Simulation summary

At the r2SCAN+SOC level, the (110) surface of Pd$_{3}$Se (space group Cmcm) (4.5 Å film) shows a workfunction of 4.59 eV.
According to HSE12s, a (10$\bar{1}$0)-oriented slab of Mg$_{6}$MnGa$_{2}$ (about 14 Å thick (on the ordered crystal's own axes), with Al for the outermost Ga) (remark: doubtful) has a workfunction of 3.92 eV.
At the DFT-r2SCAN level, the (10$\bar{1}$0) surface of YAgAl$_{4}$Ge$_{2}$ (space group R$\bar{3}$m) (6.1 Å film) shows a workfunction of 4.16 eV.
At the DFT-HSE06 level, a (100)-oriented slab of Ta$_{6}$Nb (about 10 Å thick ({210} on the underlying cubic axes)) shows a workfunction of 4.17 eV.
According to DFT-HSE06, the (110) surface of Ta$_{3}$Si (space group I$\bar{4}$) (14.4 Å film) has a workfunction of 3.84 eV.
According to DFT-HSE06, the (10$\bar{1}$0) surface of Zr$_{3}$Mn$_{3}$Ge$_{2}$Si (space group P$\bar{6}$2m) (5.7 Å film) (remark: doubtful) has a workfunction of 3.46 eV.
At the r2SCAN+D3(BJ)-ATM level, the (001) surface of Ti$_{2}$IrRh (space group Cmcm) (8.5 Å film) shows a workfunction of 4.47 eV.
According to r2SCAN+D3(BJ)-ATM, the (010) surface of Ti$_{5}$Nb (space group Amm2) (4.9 Å film) has a workfunction of 3.41 eV.
According to r2SCAN+SOC, the (100) surface of AuCu3 (space group I4/mmm) (5.6 Å film) has a workfunction of 4.73 eV.
According to TM, the (100) surface of VCrFe (space group P4/nmm) (7.1 Å film) (remark: doubtful) has a workfunction of 4.07 eV.
According to vdW-DF3-opt1, the (100) surface of SrPdAuAs$_{2}$ (space group P4/nmm) (4.5 Å film) (remark: doubtful) has a workfunction of 4.09 eV.
At the DFT-PBEsol level, the (100) surface of LaAuZn2Ge (space group I4mm) (6.3 Å film) (remark: doubtful: the cell's symmetry or starting geometry may have kept it from a lower structure) shows a workfunction of 3.89 eV.